Calculated properties

At the r2SCAN+rVV10 level, monoclinic TaNbGe2As6 (C2/m, #12) shows a density of 7.10 g/cm³, an energy above competing phases of 67 meV/atom, a cohesive energy of 4.48 eV/atom and a states at Fermi level of 0.07 per eV per atom. At the DFT (r2SCAN) level, hexagonal BaPd3Si5 (P63mc, #186) shows a density of 6.12 g/cm³, an energy above competing phases of 128 meV/atom, a cohesive energy of 4.60 eV/atom and a states at Fermi level of 0.43 per eV per atom. According to r2SCAN+rVV10, Sn(OH)Br (Pbam) has a density of 4.86 g/cm³, an energy above competing phases of 8 meV/atom and a cohesive energy of 3.61 eV/atom. At the r2SCAN-L level, cubic Hf3Pd4Ge (Im-3m, #229) shows a density of 12.05 g/cm³. At the DFT (r2SCAN) level, tetragonal Zr2Co2NiCuAl2 (P-4m2, #115) (NM calculation) shows a density of 7.03 g/cm³, a cohesive energy of 5.00 eV/atom and a states at Fermi level of 0.93 per eV per atom. According to r2SCAN+rVV10, monoclinic Rh2OS2 (P21/c, #14) has a density of 6.94 g/cm³, an energy above competing phases of 119 meV/atom and a cohesive energy of 4.77 eV/atom. At the DFT (r2SCAN) level, monoclinic Zn3O (C2, #5) shows a density of 6.61 g/cm³, an energy above competing phases of 37 meV/atom, a cohesive energy of 2.60 eV/atom and a states at Fermi level of 0.11 per eV per atom. At the DFT (r2SCAN) level, monoclinic CdZnSb2 (P21/m, #11) shows a density of 5.93 g/cm³, an energy above competing phases of 46 meV/atom, a cohesive energy of 1.95 eV/atom and a states at Fermi level of 0.01 per eV per atom. According to revTPSS, cubic Ti2VMn (Fm-3m, #225) has a density of 5.98 g/cm³ and a states at Fermi level of 0.87 per eV per atom. At the r2SCAN+rVV10 level, orthorhombic YBiHfO5 (P212121, #19) shows a density of 8.20 g/cm³, an energy above competing phases of 12 meV/atom and a cohesive energy of 6.59 eV/atom. At the DFT (r2SCAN) level, BaInAlSi (P1) shows a density of 4.62 g/cm³, an energy above competing phases of 72 meV/atom, a cohesive energy of 3.58 eV/atom and a states at Fermi level of 0.08 per eV per atom. According to r2SCAN+rVV10, orthorhombic NbNF2 (Pnma, #62) has a density of 4.68 g/cm³, an energy above competing phases of 76 meV/atom and a cohesive energy of 5.73 eV/atom. According to r2SCAN+rVV10, rock-salt BaTe has a density of 5.08 g/cm³, an energy above competing phases of -314 meV/atom and a cohesive energy of 4.46 eV/atom. When it is measured, the density is 5.13 g/cm³ (298 K) and the cohesive energy is 707 kJ/mol (heats of formation). According to DFT (r2SCAN), orthorhombic Mn2CoB4 (Pmmm, #47) has a density of 6.32 g/cm³, an energy above competing phases of 60 meV/atom, a cohesive energy of 5.44 eV/atom and a states at Fermi level of 0.42 per eV per atom. According to DFT (r2SCAN), orthorhombic Mg2BeO3 (Cmc21, #36) has a density of 3.46 g/cm³, an energy above competing phases of 144 meV/atom and a cohesive energy of 5.45 eV/atom. At the DFT (r2SCAN) level, hexagonal VAl3C3 (P63/mmc, #194) shows a density of 3.70 g/cm³, an energy above competing phases of 136 meV/atom, a cohesive energy of 5.67 eV/atom and a states at Fermi level of 0.16 per eV per atom. At the r2SCAN+rVV10 level, RuWO6 (P2) shows a density of 6.63 g/cm³, an energy above competing phases of 45 meV/atom, a cohesive energy of 5.62 eV/atom and a states at Fermi level of 0.02 per eV per atom. According to DFT (r2SCAN), orthorhombic Ba2CuCoN2 (Pbcm, #57) has a density of 5.85 g/cm³, an energy above competing phases of 15 meV/atom, a cohesive energy of 4.22 eV/atom and a states at Fermi level of 0.08 per eV per atom. According to r2SCAN+rVV10, monoclinic Sn2OS3 (C2/m, #12) has a density of 4.78 g/cm³ and a cohesive energy of 4.00 eV/atom. According to r2SCAN+U, monoclinic BaMgVF6 (C2, #5) has a density of 3.94 g/cm³ and an energy above competing phases of 30 meV/atom. At the DFT (r2SCAN) level, monoclinic CrAu7Bi (C2/m, #12) shows a density of 15.57 g/cm³, an energy above competing phases of 15 meV/atom, a cohesive energy of 3.34 eV/atom and a states at Fermi level of 0.28 per eV per atom. According to r2SCAN+rVV10, tetragonal Rh2Al2Bi (I4/mmm, #139) has a density of 9.24 g/cm³, an energy above competing phases of 53 meV/atom, a cohesive energy of 5.21 eV/atom and a states at Fermi level of 0.25 per eV per atom. According to DFT (r2SCAN), monoclinic Pt3AgO (C2/m, #12) has a density of 15.92 g/cm³, an energy above competing phases of 50 meV/atom and a states at Fermi level of 0.75 per eV per atom. According to DFT (r2SCAN), tetragonal Ti3B2 (P4/mbm, #127) has a density of 4.64 g/cm³, an energy above competing phases of 77 meV/atom, a cohesive energy of 5.92 eV/atom and a states at Fermi level of 0.52 per eV per atom. At the r2SCAN+rVV10 level, GeSbSe (Pnna) shows a density of 5.10 g/cm³, an energy above competing phases of 14 meV/atom and a cohesive energy of 3.33 eV/atom. According to DFT (r2SCAN), triclinic NaMoRe2O6 (P-1, #2) has a density of 8.31 g/cm³, an energy above competing phases of 50 meV/atom and a cohesive energy of 5.67 eV/atom. At the DFT (r2SCAN) level, Ti3HgC2 (P63/mmc) shows a density of 7.73 g/cm³, an energy above competing phases of -14 meV/atom, a cohesive energy of 5.77 eV/atom and a states at Fermi level of 0.34 per eV per atom. At the r2SCAN+rVV10 level, triclinic Mg2MoSe3 (P1, #1) shows a density of 5.19 g/cm³, an energy above competing phases of 31 meV/atom and a cohesive energy of 4.10 eV/atom. At the r2SCAN+rVV10 level, rhombohedral ZnS (R3m, #160) (NM calculation) shows a density of 4.63 g/cm³ and a cohesive energy of 3.04 eV/atom. Experiment gives ZnS (matraite (3R), R3m) a density of 4.13 g/cm³ (calculated from cell for pure ZnS, X-ray). Experiment gives ZnS (phase not stated) a cohesive energy of 3.16 eV per atom. At the DFT (r2SCAN) level, monoclinic GaTi2SiN5 (P21/c, #14) shows a density of 4.28 g/cm³, an energy above competing phases of 70 meV/atom, a cohesive energy of 5.83 eV/atom and a states at Fermi level of 0.19 per eV per atom. According to DFT (r2SCAN), tetragonal ZrMnAu2 (P4/nmm, #129) has a density of 12.40 g/cm³, an energy above competing phases of 75 meV/atom, a cohesive energy of 4.40 eV/atom and a states at Fermi level of 0.69 per eV per atom. At the r2SCAN+rVV10 level, monoclinic (AsF3)(BF3) (P21, #4) shows a density of 2.88 g/cm³, an energy above competing phases of 14 meV/atom and a cohesive energy of 4.48 eV/atom.